Simulation summary

compound  space group  system  method  remark  surface energy γ [J/m2]
triclinic rubidium niobate  -  (010) surface  r2SCAN  perhaps lowered by a distortion  0.8
Nb$_2$CAs MAX phase  -  (10-10) surface  r2SCAN  -  1.8
antiperovskite MgCo$_3$C  -  (110) surface  r2SCAN  -  2.3
K2Ag2SnSe4  P2/c  (010) surface  r2SCAN+rVV10  -  0.4
CdNi$_2$O$_4$  No. 141  (001) surface  r2SCAN+U+rVV10  -  1.2
wurtzite-derived zinc silicon nitride  -  (210) surface  r2SCAN  may be polar  2.3
Sc$_5$Sb$_3$S  No. 193  (0001) surface  r2SCAN  -  1.0
cesium triborate (CsB$_3$O$_5$)  No. 19  (101) surface  r2SCAN  perhaps lowered by a distortion  0.5
Heusler LuPd$_2$In  -  (111) surface  r2SCAN  -  1.5
In7AlSe20  Cm  (10-1) surface  r2SCAN+rVV10  -  0.1
Nb$_2$Se$_2$S  No. 11  (10-1) surface  r2SCAN+rVV10  -  0.3
chalcopyrite BeSnAs$_2$  -  (111) surface  r2SCAN  may be polar  0.9
ThSc$_2$Fe$_9$  No. 166  (01-18) surface  r2SCAN  -  2.0
MnPd$_{15}$Se$_{32}$  No. 2  (1-10) surface  r2SCAN  perhaps lowered by a distortion  0.6
Cu$_{15}$Al$_4$Ge  No. 123  (113) surface  r2SCAN  -  1.5
calcium zirconate (CaZrO$_3$)  No. 161  (11-20) surface  r2SCAN  -  1.4